## a-HfO₂ with 6.7 OH per nm², modified by swapping OH for Br at 6.7 per nm², recoil ejection of HfBr3 from the surface, outward-normal kick to the whole HfBr₃ group incl. shared ligands, 2 Hf-O and 1 Br-Hf bonds to the surface, Hf 2.07 Å below the highest atom, 1.19 nm² cell, 0 K
r2SCAN meta-GGA results
remark: a learned potential made the glass
mean Bader charge of the O bonded to it (before the kick): -1.31 e

## bixbyite In₂O₃, defect pair of the H interstitial and N at the O position, net spin moment: 1 μB for charge +3, 0 μB for charge +2, metastable defect configuration for charge +3
r2SCAN meta-GGA results
remark: it has rearranged away from the named sites; one charge is never the lowest (negative U); the pair isn't bound at some charges; one charge would lose its carrier to a band; this method missed its lab check
transition level above valence band (+3/+2): -0.13 eV
transition level below conduction band (+3/+2): 1.80 eV

## Ru2Al3 [I4/mmm], Co migration by the vacancy mechanism, on Ru's site, paired with a vacancy of Ru
r2SCAN meta-GGA results
remark: not checked against measurements
solute-vacancy binding energy (positive if they attract): 0.08 eV

## bare TiO₂-terminated tetragonal SrTiO₃(001) after adsorption of 0.8 HF per nm², in-plane supercell area: 1.21 nm2
r2SCAN+rVV10 results
remark: from a provisional projection
mean H-O ICOHP (added H bonded to 1 O): -9.45 eV
mean H-O bond order ICOBI (added H bonded to 1 O): 0.78

## polar Pca2₁ phase of ZrO₂ with 6.25 cat.% Er and compensating vacancies on 1.56% of O sites, (001) thin film, in-plane biaxial strain +2%, one Zr₃₀Er₂O₆₃ quasirandom supercell, homogeneous ferroelectric switching with the path passing through the tetragonal polymorph
HSE06 on r2SCAN+rVV10 geometries results
remark: not checked against measurements; the tetragonal structure is no minimum here, so the path may pass by others
switching barrier: 34.2 meV per formula unit

## reaction Ru(acac)2(CO)2(g) + 11/6 SiH3Cl(g) → RuSi(s) + 1/6 SiHCl3(g) + 2 CH3CHO(g) + 4/3 CH3CCH(g) + 2/3 SiCl2(g) + 4 CO(g) + 3 H2(g), acac: acetylacetonate
rev-vdW-DF2 results
remark: this method missed its lab check, putting depositions too far uphill
electronic reaction energy: 7.60 eV
reaction free energy with each gas at 1 bar (200 °C): 0.80 eV
reaction free energy with each gas at 1 bar (300 °C): -0.45 eV
reaction free energy with each gas at 1 bar (400 °C): -1.70 eV

## gaseous Co(iPr-amd)2, name: bis(N,N'-diisopropylacetamidinato)cobalt
ωB97M-V//ωB97X-D3(BJ) results
remark: not checked against measurements; not a one-electron transition, so may not be a spectrum's first strong band
vertical ionization energy: 6.86 eV

## the aqueous cleavage of the Si-Si bond of SiF2-Si on an edge of a ten-atom cage cut from silicon and capped with H, as on a (100) face (a cluster model of silicon) by acid hydrolysis with H3O⁺, 3 further explicit waters, etchant at 1 mol/L, associative path
PBE0-D3(BJ)/SMD//B3LYP-D4 results
remark: this method missed its lab check; rough, as its top isn't a saddle; probably too high, as the hydronium must stay beside the bond
Gibbs energy barrier at 25 °C (largest rise from the reactants or any minimum reached first): 136.7 kJ/mol
log10 of the Eyring rate per bond in s⁻¹ (25 °C, 1 mol/L of etchant): -11.1

## SiO₂/Si(110) interface, Si atom (bonded to 1 O at 1.66 Å and 3 Si at 2.32 to 2.35 Å; 4.9 Å from the defect's centre; 1.1 Å into the Si from the interface) at interstitial H (charge -1; 0.3 Å into the Si from the interface) in a stack
r2SCAN ΔSCF on HSE06 geometries results
remark: atoms' shifts narrowly missed their lab check; one small model of the interface; the frozen core made Si's shifts 12% too large in test molecules
core-level Si 2p binding-energy shift (relative to the same atom without the defect): -0.28 eV

## alpha-Al₂O₃ [R-3c], defect pair of N at the O position and Ga at the Al position, C1-symmetric defect with net charge +2
RPBE at r2SCAN's lattice results
bond length N-O (at the defect): 1.498 Å

## a-In–Ga–Zn–O with cation ratio In:Ga:Zn = 2:1:2, Ga atom (bonded to 4 O; 3.60 Å from the defect) at interstitial H (charge -1; as a hydroxyl; nearest metals Zn at 2.3 Å, Zn at 2.4 Å, In at 2.4 Å, Zn at 2.5 Å and Ga at 3.3 Å)
r2SCAN meta-GGA results
remark: such values missed their lab check; a learned potential made the glass; it may ionize in a larger cell; metals trap two of the electrons, and in HSE06 such forms are almost never as stable as charge +1; the sign means little, as η is near 1
quadrupole coupling C_Q of ⁷¹Ga: -8.2 MHz
field-gradient asymmetry η: 0.94

## Al₅Mo [R-3c], defect pair of an Al-site vacancy and the N interstitial, vacancy at the Al 18e Wyckoff position
PBEsol + defect scattering theory results
remark: not checked against measurements; probably only metastable against splitting into two defects
residual resistivity in the dilute limit (averaged over directions): 31.2 μΩ cm per at.%

## polar Pca2₁ phase of ZrO₂ with 12.5 cat.% Sc and compensating vacancies on 3.12% of O sites, (001) thin film under 0% biaxial strain, one quasirandom Zr₂₈Sc₄O₆₂ supercell
r2SCAN meta-GGA results
remark: not checked against measurements
lattice constant a: 5.251 Å
lattice constant b: 5.074 Å
lattice constant c: 5.114 Å

## a-In–Ga–Zn–O with cation ratio In:Ga:Zn = 2:1:1, In atom (bonded to 5 O and 1 H; to 6 O without the defect; 1.94 Å from the defect) at an O vacancy holding one H (charge +1; as H on metal; the missing O was bonded to 3 In; nearest metals In at 1.9 Å, In at 2.1 Å, In at 2.3 Å, In at 3.1 Å and Ga at 3.3 Å)
LAK on r2SCAN geometries results
remark: such values missed their lab check, which had only other elements; a learned potential made the glass
quadrupole coupling C_Q of ¹¹⁵In: -68 MHz

## 4H-SiC [P63mc], As on Si's site next to B on C's site, 4H polytype, charge +1, spin 1/2, on the quasi-cubic site of C and the quasi-cubic site of Si, about C1 symmetry, nucleus: Si with 4 C at 1.88 to 1.91 Å, 4.77 Å from the atom with the most spin
HSE06 hybrid DFT results
remark: probably depends on the cell's size; rough, as it's sensitive to the k-mesh; the isotropic part lacks core polarization
principal ²⁹Si hyperfine value (smallest in size): 4.39 MHz
principal ²⁹Si hyperfine value (middle in size): 14.8 MHz
principal ²⁹Si hyperfine value (largest in size): 15.4 MHz

## ZrSi₂ [Cmcm], Cr interstitial migration, cell edges c, a, b in order of increasing length
r2SCAN meta-GGA results
remark: not checked against measurements
migration barrier (within the (010) plane): 3.30 eV
upper bound on the migration barrier (in all three dimensions): 5.81 eV
solution energy at the highest saddle (against bulk Cr): 3.87 eV